## La₂BiCuSe₅ (Cmc2₁, No. 36)
r2SCAN+rVV10 results
spontaneous polarisation: 20.1 μC/cm²
switching barrier upper bound: 51.0 meV/atom
polar well depth upper bound: 51.0 meV/atom
ideal switching field upper bound: 25.9 MV/cm
non-polar reference's energy above the crystal: 51.0 meV/atom

## MgSnN2 (Pna21)
r²SCAN results
spontaneous polarisation: 112 μC/cm²
switching barrier upper bound: 77.2 meV/atom
polar well depth upper bound: 68.1 meV/atom
ideal switching field upper bound: 24.9 MV/cm
non-polar reference's energy above the crystal: 68.1 meV/atom

## K₃Nb₃O₆(BO₃)₂ (P31m, No. 157)
r²SCAN results
spontaneous polarisation: 23.8 μC/cm²
switching barrier upper bound: 1.8 meV/atom
polar well depth upper bound: 1.8 meV/atom
ideal switching field upper bound: 1.4 MV/cm
non-polar reference's energy above the crystal: 1.8 meV/atom

## layered perovskite Sr₂Nb₂O₇ (Cmc2₁, No. 36)
r²SCAN results
spontaneous polarisation: 28.2 μC/cm²
switching barrier upper bound: 4.3 meV/atom
polar well depth upper bound: 4.3 meV/atom
ideal switching field upper bound: 2.7 MV/cm
non-polar reference's energy above the crystal: 4.3 meV/atom
lab value: spontaneous polarisation = 9 μC/cm² (298 K)

## Sr₂ZnP₂ (Cmc2₁, No. 36)
r2SCAN+rVV10 results
spontaneous polarisation: 12.3 μC/cm²
switching barrier upper bound: 65.8 meV/atom
polar well depth upper bound: 65.8 meV/atom
ideal switching field upper bound: 43.3 MV/cm
non-polar reference's energy above the crystal: 65.8 meV/atom

## ZnBeTe₂ (Cm, No. 8)
r2SCAN+rVV10 results
spontaneous polarisation: 54.5 μC/cm²
switching barrier upper bound: 278 meV/atom
polar well depth upper bound: 97.2 meV/atom
ideal switching field upper bound: 101 MV/cm
non-polar reference's energy above the crystal: 97.2 meV/atom

## HgCr₂O₇ (P3₂, No. 145)
r2SCAN+rVV10 results
spontaneous polarisation: 1.0 μC/cm²
switching barrier upper bound: 5.3 meV/atom
polar well depth upper bound: 5.3 meV/atom
non-polar reference's energy above the crystal: 5.3 meV/atom

## CdC₂O₄·3H₂O (P1̄, No. 2)
r2SCAN+rVV10 results
spontaneous polarisation: 0.0 μC/cm²

## Ca₂LaTaN₄ (Pmn2₁, No. 31)
r²SCAN results
spontaneous polarisation: 63.6 μC/cm²
switching barrier upper bound: 80.3 meV/atom
polar well depth upper bound: 80.3 meV/atom
ideal switching field upper bound: 19.4 MV/cm
non-polar reference's energy above the crystal: 80.3 meV/atom

## Ca₃Gd₄O₉ (R3, No. 146)
r²SCAN results
spontaneous polarisation: 18.2 μC/cm²
switching barrier upper bound: 7.6 meV/atom
polar well depth upper bound: 7.6 meV/atom
ideal switching field upper bound: 6.7 MV/cm
non-polar reference's energy above the crystal: 7.6 meV/atom

## Ca₂Ta₂O₇ (Cmc2₁, No. 36)
r²SCAN results
spontaneous polarisation: 2.1 μC/cm²
switching barrier upper bound: 16.0 meV/atom
polar well depth upper bound: 16.0 meV/atom
ideal switching field upper bound: 141 MV/cm
non-polar reference's energy above the crystal: 16.0 meV/atom

## ordered Mg₀.₇₅Cd₀.₂₅O (Pmn2₁, No. 31)
r²SCAN results
spontaneous polarisation: 74.1 μC/cm²
switching barrier upper bound: 27.5 meV/atom
polar well depth upper bound: -5.5 meV/atom
ideal switching field upper bound: 17.0 MV/cm
non-polar reference's energy above the crystal: 11.1 meV/atom

## Mg₂TiSiN₄ (Pmn2₁, No. 31)
r²SCAN results
spontaneous polarisation: 120 μC/cm²
switching barrier upper bound: 105 meV/atom
polar well depth upper bound: 105 meV/atom
ideal switching field upper bound: 23.1 MV/cm
non-polar reference's energy above the crystal: 105 meV/atom

## Ba₂BiVO₆ (Cmc2₁, No. 36)
r²SCAN results
spontaneous polarisation: 11.2 μC/cm²
switching barrier upper bound: 15.1 meV/atom
polar well depth upper bound: 5.3 meV/atom
ideal switching field upper bound: 50.2 MV/cm
non-polar reference's energy above the crystal: 5.3 meV/atom

## double perovskite Bi₂FeCrO₆
r2SCAN+U results
spontaneous polarisation: 92.5 μC/cm²
switching barrier upper bound: 57.2 meV/atom
polar well depth upper bound: 30.3 meV/atom
ideal switching field upper bound: 25.4 MV/cm
non-polar reference's energy above the crystal: 30.3 meV/atom
lab value: Bi2FeCrO6 (phase not stated): spontaneous polarisation = 60 μC/cm² (film, along [001], 77 K)

## Ba₈HfTi₇O₂₄ (I4mm, No. 107)
r²SCAN results
spontaneous polarisation: 33.1 μC/cm²
switching barrier upper bound: 4.9 meV/atom
polar well depth upper bound: 4.9 meV/atom
ideal switching field upper bound: 2.8 MV/cm
non-polar reference's energy above the crystal: 4.9 meV/atom

## Sr₁₀O(PO₄)₆ (P3, No. 143)
r²SCAN results
spontaneous polarisation: 2.3 μC/cm²
switching barrier upper bound: 1.2 meV/atom
polar well depth upper bound: 1.2 meV/atom
ideal switching field upper bound: 9.1 MV/cm
non-polar reference's energy above the crystal: 1.2 meV/atom

## La₂Hf₂O₇ (P2₁, No. 4)
r²SCAN results
spontaneous polarisation: 3.2 μC/cm²
switching barrier upper bound: 6.1 meV/atom
polar well depth upper bound: 3.4 meV/atom
ideal switching field upper bound: 73.6 MV/cm
non-polar reference's energy above the crystal: 3.4 meV/atom

## CaZnO₂ (Pna2₁, No. 33)
r²SCAN results
spontaneous polarisation: 51.4 μC/cm²
switching barrier upper bound: 20.3 meV/atom
polar well depth upper bound: -6.9 meV/atom
ideal switching field upper bound: 7.1 MV/cm
non-polar reference's energy above the crystal: 20.3 meV/atom

## La₂CuGaS₅ (Cmc2₁, No. 36)
r²SCAN results
spontaneous polarisation: 32.3 μC/cm²
switching barrier upper bound: 60.2 meV/atom
polar well depth upper bound: 54.4 meV/atom
ideal switching field upper bound: 35.5 MV/cm
non-polar reference's energy above the crystal: 54.4 meV/atom

## Mg₂InTaO₆ (R3, No. 146)
r²SCAN results
spontaneous polarisation: 82.5 μC/cm²
switching barrier upper bound: 86.4 meV/atom
polar well depth upper bound: 49.3 meV/atom
ideal switching field upper bound: 56.5 MV/cm
non-polar reference's energy above the crystal: 49.3 meV/atom

## Ba₂Lu₂O₅ (Ima2, No. 46)
r²SCAN results
spontaneous polarisation: 29.1 μC/cm²
switching barrier upper bound: 107 meV/atom
polar well depth upper bound: 107 meV/atom
ideal switching field upper bound: 52.6 MV/cm
non-polar reference's energy above the crystal: 107 meV/atom

## PbReO₄Cl (Pmn2₁, No. 31)
r²SCAN results
spontaneous polarisation: 70.1 μC/cm²
switching barrier upper bound: 84.3 meV/atom
polar well depth upper bound: 84.3 meV/atom
ideal switching field upper bound: 17.9 MV/cm
non-polar reference's energy above the crystal: 84.3 meV/atom

## CsGeI₃ (R3m, No. 160)
r2SCAN+rVV10 results
spontaneous polarisation: 16.9 μC/cm²
switching barrier upper bound: 8.3 meV/atom
polar well depth upper bound: 8.3 meV/atom
ideal switching field upper bound: 3.1 MV/cm
non-polar reference's energy above the crystal: 8.3 meV/atom

## C₁₆H₆AuCuF₁₀N₂ (P1, No. 1)
r2SCAN+rVV10 results
spontaneous polarisation: 1.8 μC/cm²
switching barrier upper bound: 0.3 meV/atom
polar well depth upper bound: 0.3 meV/atom
ideal switching field upper bound: 3.8 MV/cm
non-polar reference's energy above the crystal: 0.3 meV/atom

## Ba3Lu4O9 (R3)
r²SCAN results
spontaneous polarisation: 2.2 μC/cm²
switching barrier upper bound: 1.6 meV/atom
polar well depth upper bound: 1.6 meV/atom
ideal switching field upper bound: 11.3 MV/cm
non-polar reference's energy above the crystal: 1.6 meV/atom

## Ba₅Ta₂O₁₀ (Cmc2₁, No. 36)
r²SCAN results
spontaneous polarisation: 2.0 μC/cm²
switching barrier upper bound: 11.9 meV/atom
polar well depth upper bound: 11.9 meV/atom
ideal switching field upper bound: 88.5 MV/cm
non-polar reference's energy above the crystal: 11.9 meV/atom

## SrCo₂V₂O₈ (I4₁cd, No. 110)
r2SCAN+U results
spontaneous polarisation: 8.5 μC/cm²
switching barrier upper bound: 1.5 meV/atom

## Ca2ZnMnO5 (Cmc21)
r2SCAN+U results
spontaneous polarisation: 60.5 μC/cm²
switching barrier upper bound: 27.8 meV/atom
polar well depth upper bound: 10.5 meV/atom
ideal switching field upper bound: 30.9 MV/cm
non-polar reference's energy above the crystal: 10.5 meV/atom

## BaSrGa4O8 (Imm2)
r²SCAN results
spontaneous polarisation: 84.9 μC/cm²
switching barrier upper bound: 97.8 meV/atom
polar well depth upper bound: 97.8 meV/atom
ideal switching field upper bound: 31.7 MV/cm
non-polar reference's energy above the crystal: 97.8 meV/atom

## Ba4Zr3TiO12 (I4mm)
r²SCAN results
spontaneous polarisation: 9.3 μC/cm²
switching barrier upper bound: 0.1 meV/atom
polar well depth upper bound: 0.1 meV/atom
non-polar reference's energy above the crystal: 0.1 meV/atom

## AgCrSe₂ (R3m, No. 160)
r²SCAN results
spontaneous polarisation: 13.3 μC/cm²
switching barrier upper bound: 65.0 meV/atom
polar well depth upper bound: 11.2 meV/atom
ideal switching field upper bound: 106 MV/cm
non-polar reference's energy above the crystal: 11.2 meV/atom